{"compound": "cubic Mn3AlC", "space_group": "#221", "method": "rSCAN", "electronic DOS in a window of about ±0.2 eV centered on the Fermi energy [states/eV per atom]": 0.796, "spin polarization near EF [%]": 6.99, "largest on-site spin moment [Bohr magnetons]": 2.688, "lab value": "ordered moment = 1.25 μB (perovskite type, for Mn)"}
{"compound": "hexagonal Ba4Ni3F14", "space_group": "#189", "method": "PBE+U", "net magnetization [Bohr magnetons per atom]": 0.10}
{"compound": "BaSrIn2O5", "space_group": "Cc", "system": "+1.5% uniaxial strain along [100], other dimensions held", "method": "HSE06@PBE", "calculated band-gap energy [eV]": 2.16}
{"compound": "IrCu2Al3", "space_group": "P4/mmm", "method": "PBEsol", "heat of formation [eV per atom]": -0.44}
{"compound": "orthorhombic NaNiVO4", "space_group": "#63", "method": "PET-OMat-S (machine-learned potential)", "remark": "without LO-TO splitting", "highest-frequency Γ mode without LO–TO splitting [1/cm]": 894}
{"compound": "monoclinic Hf2Ti2CN3", "space_group": "#8", "method": "revTPSS", "electronic DOS in a window of about ±0.2 eV centered on the Fermi energy [states/eV per atom]": 0.352}
{"compound": "NbSi7C8", "space_group": "P3m1", "method": "LDA", "heat of formation [eV per atom]": -0.15}
{"compound": "MnS", "space_group": "Fm-3m", "method": "PBE+SOC", "remark": "not the ground state", "net magnetization [Bohr magnetons per atom]": 2.09}
{"compound": "tetragonal Na2Mn2PAs", "space_group": "#99", "system": "spins alternating (100) planes", "method": "PBEsol", "largest on-site spin moment [Bohr magnetons]": 3.123, "total energy relative to the ferromagnetically initialized calculation [meV per Mn atom]": -115.8}
{"compound": "Cu2GaAlO4", "space_group": "P-3m1", "system": "+3% biaxial strain in the (0001) plane", "method": "r²SCAN", "remark": "without LO-TO splitting", "highest-frequency Γ mode without LO–TO splitting [1/cm]": 776}
{"compound": "rhombohedral Li4CoAuIn2", "space_group": "#160", "method": "PBEsol", "electronic DOS in a window of about ±0.2 eV centered on the Fermi energy [states/eV per atom]": 0.531, "spin polarization near EF [%]": -18.84, "largest on-site spin moment [Bohr magnetons]": 0.482}
{"compound": "monoclinic HfWO4", "space_group": "#14", "system": "+1% uniaxial strain along [010]", "method": "PBE", "electronic DOS in a window of about ±0.4 eV centered on the Fermi energy [states/eV per atom]": 0.561, "E_strain [meV atom⁻¹]": 0.379, "uniaxial tensile stress (negative in compression) [GPa]": 1.187}